{"compound": "Ti4SnC2Se", "space_group": "#187", "method": "PET-OMAD-S (machine-learned potential)", "E_f [eV per atom]": -1.01}
{"compound": "Sr4Hg5La", "space_group": "#123", "method": "SOGGA", "E_f [eV per atom]": -0.55}
{"compound": "Sn6GeSi5", "space_group": "#156", "method": "DFT (r2SCAN)", "E_f [eV per atom]": 0.16}
{"compound": "YZnGa", "space_group": "#44", "method": "PET-MAD-S 1.6 (machine-learned potential)", "remark": "doubtful", "E_f [eV per atom]": -0.68}
{"compound": "AgW3", "space_group": "#225", "method": "DFT (r2SCAN)", "E_f [eV per atom]": 0.74}
{"compound": "AgTlMnTe2", "space_group": "#22", "method": "DFT (LDA)", "remark": "doubtful: it includes the strain energy of another functional's geometry", "E_f [eV per atom]": 0.01}
{"compound": "La2FeSn", "space_group": "#62", "method": "DFT (r2SCAN)", "remark": "doubtful: it includes the strain energy of another functional's geometry", "E_f [eV per atom]": -0.30}
{"compound": "ordered TiS1.25Te0.75", "space_group": "#6", "method": "rev-vdW-DF2", "E_f [eV per atom]": -1.20}
{"compound": "BaCuSn3", "space_group": "#107", "method": "MS1", "remark": "doubtful: it includes the strain energy of another functional's geometry", "E_f [eV per atom]": -0.47}
{"compound": "AgCo", "space_group": "#123", "method": "DFT (PBEsol)", "E_f [eV per atom]": 0.47}
{"compound": "Ba3MoO6", "space_group": "#12", "method": "r2SCAN+rVV10", "remark": "doubtful: it includes the strain energy of another functional's geometry", "E_f [eV per atom]": -2.89}
{"compound": "LuClAt2", "space_group": "#160", "method": "r2SCAN+rVV10", "E_f [eV per atom]": -1.67}
{"compound": "BaMgAu", "space_group": "P4/nmm", "method": "DFT (r2SCAN)", "E_f [eV per atom]": -0.59}
{"compound": "HfCuSi2", "space_group": "P4/nmm", "method": "rev-vdW-DF2", "remark": "doubtful: it includes the strain energy of another functional's geometry", "E_f [eV per atom]": -0.46}
{"compound": "CsRbIrCl4Br2", "space_group": "#119", "method": "DFT (PBEsol)", "E_f [eV per atom]": -1.24}
{"compound": "Sc3CoAg2", "space_group": "#123", "method": "DFT (PBEsol)", "E_f [eV per atom]": -0.32}
{"compound": "WMo3S2Se6", "space_group": "P3m1", "method": "rev-vdW-DF2", "E_f [eV per atom]": -0.73}
{"compound": "Y2Ni3InGe4", "space_group": "#115", "method": "BEEF-vdW", "remark": "doubtful: it includes the strain energy of another functional's geometry", "E_f [eV per atom]": -0.53}
{"compound": "MgZrRuRh", "space_group": "#215", "method": "AM05", "remark": "doubtful: it includes the strain energy of another functional's geometry", "E_f [eV per atom]": -0.50}
{"compound": "ordered NaHgGe0.5Sn0.5", "space_group": "#187", "method": "PBEsol+SOC", "E_f [eV per atom]": -0.17}
{"compound": "CsScS2", "space_group": "#166", "method": "hybrid DFT (HSE06)", "E_f [eV per atom]": -1.87}
{"compound": "B20 cobalt monogermanide", "space_group": "#198", "method": "rVV10", "remark": "doubtful: it includes the strain energy of another functional's geometry", "E_f [eV per atom]": -0.09}
{"compound": "BeZnHgSe3", "space_group": "#8", "method": "MACE-MPA-0 (machine-learned potential)", "E_f [eV per atom]": -0.55}
{"compound": "UPdAs2", "space_group": "#129", "method": "r2SCAN-L", "remark": "doubtful: it includes the strain energy of another functional's geometry", "E_f [eV per atom]": -0.73}